When the aqueous cleavage of the Sc-N bond of Sc(OH)2(H2O)-NHSc(OH)2(H2O) (a cluster model of ScN) by HCl (3 further explicit waters, etchant at 1 mol/L, its parts already together, a path on which the metal first binds the new group) is calculated with r2SCAN-D4/SMD//B3LYP-D4 (remark: this method missed its lab check; includes the metal's uptake of water; the metal may hold too few waters; forms with a further bridge, which can be much lower, were left out), the reactant-complex free energy at 25 °C, referenced to the free reactants is -114.8 kJ mol⁻¹, the activation free energy from the separated reactants to the first transition state (Sc–Cl bond formation) at 25 °C is -71.3 kJ mol⁻¹, the free energy at 25 °C of the intermediate with the bond unbroken and a new non-aqua ligand on the metal centre, relative to the isolated reactants is -114.2 kJ mol⁻¹, the Gibbs free energy of TS2 (Sc–N bond cleavage with H transfer) relative to the separated reactants at 25 °C is -63.4 kJ mol⁻¹ and the relative free energy of the product complex (PC) at 25 °C, with the sum of the isolated reactants set to zero is -152.6 kJ mol⁻¹. When the aqueous Si(OSiH3)(OH)2-OSiH3 + F⁻ reaction (Si–O cleavage, SiO2 cluster model) (3 added explicit waters, c(etchant) = 1 mol/L, along the associative path) is calculated with LC-ωPBE-D3(BJ)/SMD//B3LYP-D4 (remark: this method missed its lab check), the reactant-complex free energy at 25 °C, referenced to the free reactants is 24.7 kJ mol⁻¹, the activation free energy from the separated reactants to the first transition state (Si–F bond formation) at 25 °C is 47.0 kJ mol⁻¹, the Gibbs free energy of the intermediate (adduct) relative to the separated reactants at 25 °C is 36.6 kJ mol⁻¹, the G_rel(TS2) at 25 °C (Si–O bond rupture, isolated reactants = 0) is 78.0 kJ mol⁻¹ and the relative free energy of the product complex (PC) at 25 °C, with the sum of the isolated reactants set to zero is 43.5 kJ mol⁻¹.